Within transition-state theory with Eckart tunneling on ωB97M-V//ωB97X-D3(BJ), the gas-phase reaction CH3C(O)OH + cyclo[CH2SiH2CH2SiH2] → CH3SiH2CH2SiH2OC(CH3)O (second reactant: a molecular model of a carbosilane ring of two Si; surface modeled: a low-k organosilicate) (remark: not checked against measurements) is found to have a log10 of the reaction probability per collision (100 °C, high-pressure limit) of -19.4, a log10 of the reaction probability per collision (200 °C, high-pressure limit) of -16.7, a log10 of the reaction probability per collision (300 °C, high-pressure limit) of -14.8 and a log10 of the reaction probability per collision (400 °C, high-pressure limit) of -13.5.

Within transition-state theory on optB88-vdW//r2SCAN+rVV10, the reaction PhSH → SPh* + H* (by S-H scission; PhSH = benzenethiol) on clean (110) surface of molybdenum (at a gas pressure of 10 Pa, in a 1.12 nm² simulation cell) (remark: r2SCAN+rVV10 missed its lab check on sticking probabilities; an upper limit; no saddle was found) is found to have a log10 of the reaction probability per collision (250 °C) of 0.0.

the gas-phase insertion SiH(CH3)3 + SiH2 → CH3Si(CH3)2SiH3 was studied in transition-state theory with Eckart tunneling on ωB97M-V//ωB97X-D3(BJ) (remark: this method missed its lab check on rates; in ωB97M-V at 300 °C it's limited by collisions, so only an upper bound; a lower saddle may exist; overstated, as the saddle lies below the reactants; may be far slower at low pressure), where its log10 of the reaction probability per collision (100 °C, high-pressure limit) equals 0.0, its log10 of the reaction probability per collision (200 °C, high-pressure limit) equals 0.0, its log10 of the reaction probability per collision (300 °C, high-pressure limit) equals -0.1 and its log10 of the reaction probability per collision (400 °C, high-pressure limit) equals -0.3.

The reaction WOCl4 → WOCl* + Cl* + Cl* + Cl* (in which further bonds part too) on bare W(110) (1.13 nm² cell, gas at 10 Pa) was studied in transition-state theory on optB88-vdW//r2SCAN+rVV10 (remark: r2SCAN+rVV10 missed its lab check on sticking probabilities; an upper limit; no saddle was found), where its log10 of the reaction probability per collision (250 °C) equals 0.0.

Within transition-state theory on r2SCAN+rVV10, the reaction MoCl5 → MoCl4* + Cl* at a full inhibitor layer of hexanethiol (bound by HexSH → C6H13S* + ½ H2; 5.6 per nm²), less one molecule per cell, on clean TiN (100) facet (at a gas pressure of 10 Pa, in a 1.78 nm² simulation cell) (remark: not checked against measurements; from a constrained structure, not a true saddle; the inhibitors move aside, over an unknown barrier; the top may be a constrained point on the way into the layer; with estimated vibrations) is found to have a log10 of the reaction probability per collision (400 °C) of -0.1.

Within transition-state theory with Eckart tunneling on ωB97M-V//ωB97X-D3(BJ), the gas-phase reaction Hf(CH3O)3Cp + SiH(NH2)3 → HfH(CH3O)3 + Si(NH2)3(cyclo[CHCHCHCHCH]) (second reactant: a molecular model of a hydride on nitride; surface modeled: silicon nitride) (remark: not checked against measurements; another of the model's groups binds in the highest saddle, which may lie too low) is found to have a log10 of the reaction probability per collision (100 °C, high-pressure limit) of -21.5, a log10 of the reaction probability per collision (200 °C, high-pressure limit) of -18.5, a log10 of the reaction probability per collision (300 °C, high-pressure limit) of -16.5 and a log10 of the reaction probability per collision (400 °C, high-pressure limit) of -15.2.

the gas-phase reaction Si(CH3)3(N(CH3)2) + Si(NH2)4 → Si(CH3)3(NH2) + Si(NH2)3(N(CH3)2) (second reactant: a molecular model of an amino group; surface modeled: silicon nitride) was studied in transition-state theory with Eckart tunneling on ωB97M-V//ωB97X-D3(BJ) (remark: not checked against measurements), where its log10 of the reaction probability per collision (100 °C, high-pressure limit) equals -23.3, its log10 of the reaction probability per collision (200 °C, high-pressure limit) equals -20.1, its log10 of the reaction probability per collision (300 °C, high-pressure limit) equals -18.0 and its log10 of the reaction probability per collision (400 °C, high-pressure limit) equals -16.5.

The reaction N-H* + HfCp2Cl2 → N-Hf(C5H5)2Cl* + HCl (HfCp2Cl2 = dichlorobis(cyclopentadienyl)hafnium) on a-Si3N4 slab terminated by NH2 (4.3 nm⁻²) and NH (4.3 nm⁻²) (at a gas pressure of 10 Pa, in a 1.16 nm² simulation cell) was studied in transition-state theory on HSE06-D3(BJ)//r2SCAN+rVV10 (remark: r2SCAN+rVV10 missed its lab check on sticking probabilities; its edge-sharing tetrahedra may be unusually reactive; one patch of a glass that a learned potential made; the slab has a lower form), where its log10 of the reaction probability per collision (250 °C) equals -5.5.

the gas-phase reaction Si(CH3)2(N(CH3)2)2 + Si(NH2)4 → Si(CH3)2(N(CH3)2)(NHSi(NH2)3) + HN(CH3)2 (second reactant: a molecular model of an amino group; surface modeled: silicon nitride) was studied in transition-state theory with Eckart tunneling on ωB97M-V//ωB97X-D3(BJ) (remark: not checked against measurements), where its log10 of the reaction probability per collision (100 °C, high-pressure limit) equals -25.9, its log10 of the reaction probability per collision (200 °C, high-pressure limit) equals -21.9, its log10 of the reaction probability per collision (300 °C, high-pressure limit) equals -19.3 and its log10 of the reaction probability per collision (400 °C, high-pressure limit) equals -17.5.

Within transition-state theory with Eckart tunneling on ωB97M-V//ωB97X-D3(BJ), the gas-phase abstraction reaction of H atoms with GeH4 to give GeH3 and H2 is found to have a log10 of the reaction probability per collision (100 °C, high-pressure limit) of -2.7, a log10 of the reaction probability per collision (200 °C, high-pressure limit) of -2.4, a log10 of the reaction probability per collision (300 °C, high-pressure limit) of -2.1 and a log10 of the reaction probability per collision (400 °C, high-pressure limit) of -1.9.

Within transition-state theory with Eckart tunneling on ωB97M-V//ωB97X-D3(BJ), the gas-phase protolysis Ga(CH3)3 + HCOOH → Ga(HCOO)(CH3)2 + CH4 (remark: this method missed its lab check on rates; overstated, as the saddle lies below the reactants) is found to have a log10 of the reaction probability per collision (100 °C, high-pressure limit) of -2.4, a log10 of the reaction probability per collision (200 °C, high-pressure limit) of -3.0, a log10 of the reaction probability per collision (300 °C, high-pressure limit) of -3.3 and a log10 of the reaction probability per collision (400 °C, high-pressure limit) of -3.6.

Within transition-state theory with Eckart tunneling on ωB97M-V//ωB97X-D3(BJ), the gas-phase oxidative addition CoCp(CO) + H2O → CoHCp(OH)(CO) (remark: this method missed its lab check on rates; needs a change of spin, so may be far slower; may be far slower at low pressure) is found to have a log10 of the reaction probability per collision (100 °C, singlet path, high-pressure limit) of -20.7, a log10 of the reaction probability per collision (200 °C, singlet path, high-pressure limit) of -17.5, a log10 of the reaction probability per collision (300 °C, singlet path, high-pressure limit) of -15.3 and a log10 of the reaction probability per collision (400 °C, singlet path, high-pressure limit) of -13.8.

The reaction [C2H5O]* + Mo(NtBu)2(NMe2)2 → NMe2* + [C2H5O]Mo(NtBu)2(NMe2) (Mo(NtBu)2(NMe2)2 = bis(tert-butylimido)bis(dimethylamido)molybdenum) at a full inhibitor layer of ethanol (bound by EtOH + OH* → C2H5O* + H2O; 5.4 per nm²), less one molecule per cell, on amorphous Al2O3 with 7.2 OH per nm² (1.11 nm² cell, gas at 10 Pa) was studied in transition-state theory on rev-vdW-DF2//r2SCAN+rVV10 (remark: not checked against measurements; from a constrained structure, not a true saddle; one patch of a glass that a learned potential made; the constraint may raise the top; the slab has a lower form; with estimated vibrations), where its log10 of the reaction probability per collision (250 °C) equals -22.3.

the gas-phase oxidative addition RhCl(PF3) + NH3 → RhH(NH2)Cl(PF3) was studied in transition-state theory with Eckart tunneling on ωB97M-V//ωB97X-D3(BJ) (remark: this method missed its lab check on rates; needs a change of spin, so may be far slower; may be far slower at low pressure), where its log10 of the reaction probability per collision (100 °C, singlet path, high-pressure limit) equals -7.5, its log10 of the reaction probability per collision (200 °C, singlet path, high-pressure limit) equals -7.0, its log10 of the reaction probability per collision (300 °C, singlet path, high-pressure limit) equals -6.5 and its log10 of the reaction probability per collision (400 °C, singlet path, high-pressure limit) equals -6.2.

Within transition-state theory on optB88-vdW//r2SCAN+rVV10, the reaction [C2H5O]* + Hf(OtBu)4 → OtBu* + [C2H5O]Hf(OtBu)3 (Hf(OtBu)4 = tetrakis(tert-butoxo)hafnium) at a full inhibitor layer of ethanol (bound by EtOH + OH* → C2H5O* + H2O; 5.9 per nm²) on amorphous HfO2 with 6.7 OH per 100 Å² of surface (at a gas pressure of 10 Pa, in a 1.19 nm² simulation cell) (remark: not checked against measurements; from a constrained structure, not a true saddle; one patch of a glass that a learned potential made; the constraint may raise the top; with estimated vibrations) is found to have a log10 of the reaction probability per collision (250 °C) of -27.2.

the insertion reaction WF6 + SiF2 → W(SiF3)F5 in the gas phase was studied in transition-state theory with Eckart tunneling on ωB97M-V//ωB97X-D3(BJ) (ωB97X-V for some structures) (remark: this method missed its lab check on rates; may be far slower at low pressure), where its log10 of the reaction probability per collision (100 °C, high-pressure limit) equals -12.5, its log10 of the reaction probability per collision (200 °C, high-pressure limit) equals -10.9, its log10 of the reaction probability per collision (300 °C, high-pressure limit) equals -9.7 and its log10 of the reaction probability per collision (400 °C, high-pressure limit) equals -9.0.

The reaction N-H* + MoCl5 → N-MoCl4* + HCl at a full inhibitor layer of (dimethylamino)trimethylsilane (bound by SiMe3(NMe2) + H* → SiC3H9* + C2H7N; 2.5 per nm²) on amorphous Si2N2O with surface coverages of 1.7 nm⁻² for NH2, 3.4 nm⁻² for OH and 3.4 nm⁻² for NH (at a gas pressure of 10 Pa, in a 1.18 nm² simulation cell) was studied in transition-state theory on HSE06-D3(BJ)//r2SCAN+rVV10 (remark: not checked against measurements; its edge-sharing tetrahedra may be unusually reactive; one patch of a glass that a learned potential made; the slab has a lower form; with estimated vibrations), where its log10 of the reaction probability per collision (400 °C) equals -6.3.

Within transition-state theory on r2SCAN+rVV10, the reaction O-H* + RuCp2 → O-Ru(C5H5)* + CpH (RuCp2 = bis(cyclopentadienyl)ruthenium) on amorphous SiO2 with 4.1 OH per 100 Å² of surface (at a gas pressure of 10 Pa, in a 1.45 nm² simulation cell) (remark: this method missed its lab check on sticking probabilities; one patch of a glass that a learned potential made; the reference surface relaxed to a lower form; the slab has a lower form) is found to have a log10 of the reaction probability per collision (250 °C) of -14.6.

Within transition-state theory on r2SCAN+rVV10, the reaction O-H* + Ru(EtCp)2 → O-Ru(EtCp)* + EtCpH (Ru(EtCp)2 = bis(ethylcyclopentadienyl)ruthenium) at a full inhibitor layer of trimethoxy(propyl)silane (bound by Si(nPr)(OMe)3 + H* → SiC5H13O2* + CH4O; 2.0 per nm²) on amorphous WO3 surface bearing 4.1 OH groups per square nanometer, a model of the native oxide on W metal (at a gas pressure of 10 Pa, in a 1.46 nm² simulation cell) (remark: not checked against measurements; a surface atom is drawn up, over an unknown barrier; no saddle was found; one patch of a glass that a learned potential made; the products lie above the transition state; with estimated vibrations) is found to have a log10 of the reaction probability per collision (250 °C) of -30.3.

the addition reaction MoO2F2 + H2O → MoO(OH)2F2 in the gas phase was studied in transition-state theory with Eckart tunneling on ωB97M-V//ωB97X-D3(BJ) (remark: not checked against measurements; may be far slower at low pressure), where its log10 of the reaction probability per collision (100 °C, high-pressure limit) equals -12.4, its log10 of the reaction probability per collision (200 °C, high-pressure limit) equals -10.9, its log10 of the reaction probability per collision (300 °C, high-pressure limit) equals -9.8 and its log10 of the reaction probability per collision (400 °C, high-pressure limit) equals -9.0.

Within transition-state theory on r2SCAN+rVV10, the reaction [C2H5O]* + MoO2Cl2 → Cl* + [C2H5O]MoO2Cl at a full inhibitor layer of ethanol (bound by EtOH + OH* → C2H5O* + H2O; 4.5 per nm²) on hydroxylated monoclinic ZrO2 (-111) surface with a bridging OH density of 4.5 nm⁻² (at a gas pressure of 10 Pa, in a 1.33 nm² simulation cell) (remark: not checked against measurements; no saddle was found; the products lie above the transition state; with estimated vibrations) is found to have a log10 of the reaction probability per collision (400 °C) of 0.0.

Within transition-state theory with Eckart tunneling on ωB97M-V//ωB97X-D3(BJ), the gas-phase abstraction Al(CH3)2Cl + OH → Al(CH2)(CH3)Cl + H2O (remark: in ωB97M-V at 300 °C it's limited by collisions, so only an upper bound; overstated, as the saddle lies below the reactants; the pair may be trapped as a complex) is found to have a log10 of the reaction probability per collision (100 °C, high-pressure limit) of 0.0, a log10 of the reaction probability per collision (200 °C, high-pressure limit) of 0.0, a log10 of the reaction probability per collision (300 °C, high-pressure limit) of 0.0 and a log10 of the reaction probability per collision (400 °C, high-pressure limit) of 0.0.

Within transition-state theory on optB88-vdW//r2SCAN+rVV10, the reaction O-H* + Ru(dmpd)2 → O-Ru(dmpd)* + Hdmpd (Ru(dmpd)2 = bis(2,4-dimethylpentadienyl)ruthenium) on amorphous MoO3 surface bearing 4.1 OH groups per square nanometer, a model of the native oxide on Mo metal (at a gas pressure of 10 Pa, in a 1.46 nm² simulation cell) (remark: r2SCAN+rVV10 missed its lab check on sticking probabilities; an upper limit; from a constrained structure, not a true saddle; one patch of a glass that a learned potential made; with estimated vibrations) is found to have a log10 of the reaction probability per collision (250 °C) of -6.8.

Within transition-state theory with Eckart tunneling on ωB97M-V//ωB97X-D3(BJ), the addition reaction MoOCl3 + H2 → MoH(OH)Cl3 in the gas phase (remark: not checked against measurements; may be far slower at low pressure) is found to have a log10 of the reaction probability per collision (100 °C, high-pressure limit) of -26.0, a log10 of the reaction probability per collision (200 °C, high-pressure limit) of -21.5, a log10 of the reaction probability per collision (300 °C, high-pressure limit) of -18.5 and a log10 of the reaction probability per collision (400 °C, high-pressure limit) of -16.4.

Within transition-state theory with Eckart tunneling on ωB97M-V//ωB97X-D3(BJ), the gas-phase reaction Hf(CH3)2Cp2 + SiF(OH)(OSiH3)2 → Hf(OSiF(OSiH3)2)(CH3)Cp2 + CH4 (second reactant: a molecular model of a silanol beside a fluoride; surface modeled: silica) (remark: not checked against measurements; overstated, as the saddle lies below the reactants) is found to have a log10 of the reaction probability per collision (100 °C, high-pressure limit) of -9.6, a log10 of the reaction probability per collision (200 °C, high-pressure limit) of -9.5, a log10 of the reaction probability per collision (300 °C, high-pressure limit) of -9.4 and a log10 of the reaction probability per collision (400 °C, high-pressure limit) of -9.3.

Within transition-state theory on rev-vdW-DF2//r2SCAN+rVV10, the reaction MoCl5 → MoCl4* + Cl* on clean (0001) surface of cobalt (at a gas pressure of 10 Pa, in a 0.84 nm² simulation cell) (remark: this method missed its lab check on sticking probabilities; an upper limit; no saddle was found) is found to have a log10 of the reaction probability per collision (250 °C) of 0.0.

the vapor-phase oxidative addition (OA) step IrCl(CO)3 + Si2H6 → Ir(SiH3)2Cl(CO)3 was studied in transition-state theory with Eckart tunneling on ωB97M-V//ωB97X-D3(BJ) (remark: this method missed its lab check on rates; may be far slower at low pressure), where its log10 of the reaction probability per collision (100 °C, high-pressure limit) equals -11.5, its log10 of the reaction probability per collision (200 °C, high-pressure limit) equals -10.2, its log10 of the reaction probability per collision (300 °C, high-pressure limit) equals -9.3 and its log10 of the reaction probability per collision (400 °C, high-pressure limit) equals -8.7.

Within transition-state theory with Eckart tunneling on ωB97M-V//ωB97X-D3(BJ), Zn(CH3)2 + Si2H6 → Zn(SiH3)(CH3) + SiH3CH3 (silylation, gas phase) (remark: not checked against measurements) is found to have a log10 of the reaction probability per collision (100 °C, high-pressure limit) of -26.3, a log10 of the reaction probability per collision (200 °C, high-pressure limit) of -21.7, a log10 of the reaction probability per collision (300 °C, high-pressure limit) of -18.7 and a log10 of the reaction probability per collision (400 °C, high-pressure limit) of -16.6.

the gas-phase oxidative addition Rh(acac)(CO) + NH3 → RhH(acac)(NH2)(CO) (acac: acetylacetonate) was studied in transition-state theory with Eckart tunneling on ωB97M-V//ωB97X-D3(BJ) (remark: this method missed its lab check on rates; may be far slower at low pressure; the pair may be trapped as a complex), where its log10 of the reaction probability per collision (100 °C, high-pressure limit) equals -5.3, its log10 of the reaction probability per collision (200 °C, high-pressure limit) equals -5.1, its log10 of the reaction probability per collision (300 °C, high-pressure limit) equals -5.0 and its log10 of the reaction probability per collision (400 °C, high-pressure limit) equals -4.9.

The reaction O-H* + Ru(EtCp)2 → O-Ru(EtCp)* + EtCpH (Ru(EtCp)2 = bis(ethylcyclopentadienyl)ruthenium) at a full inhibitor layer of acetylacetone (enol) (bound by Hacac + OH* → C5H7O2* + H2O; 3.1 per nm²) on amorphous Ta2O5 with 4.7 OH per nm² (1.27 nm² cell, gas at 10 Pa) was studied in transition-state theory on r2SCAN+rVV10 (remark: not checked against measurements; no saddle was found; one patch of a glass that a learned potential made; the products lie above the transition state; the slab has a lower form; with estimated vibrations), where its log10 of the reaction probability per collision (250 °C) equals -16.7.

the gas-phase reaction MoO2Br2 + Si(OH)(NH2)3 → MoO2(OSi(NH2)3)Br + HBr (second reactant: a molecular model of a silanol on nitride; surface modeled: silicon nitride) was studied in transition-state theory with Eckart tunneling on ωB97M-V//ωB97X-D3(BJ) (remark: not checked against measurements; another of the model's groups binds in the highest saddle, which may lie too low), where its log10 of the reaction probability per collision (100 °C, high-pressure limit) equals -6.6, its log10 of the reaction probability per collision (200 °C, high-pressure limit) equals -6.9, its log10 of the reaction probability per collision (300 °C, high-pressure limit) equals -7.0 and its log10 of the reaction probability per collision (400 °C, high-pressure limit) equals -7.1.

the gas-phase protolysis CoCp2 + N2H4 → Co(NH2NH)Cp + CpH was studied in transition-state theory with Eckart tunneling on ωB97M-V//ωB97X-D3(BJ) (remark: this method missed its lab check on rates), where its log10 of the reaction probability per collision (100 °C, high-pressure limit) equals -22.3, its log10 of the reaction probability per collision (200 °C, high-pressure limit) equals -18.6, its log10 of the reaction probability per collision (300 °C, high-pressure limit) equals -16.2 and its log10 of the reaction probability per collision (400 °C, high-pressure limit) equals -14.5.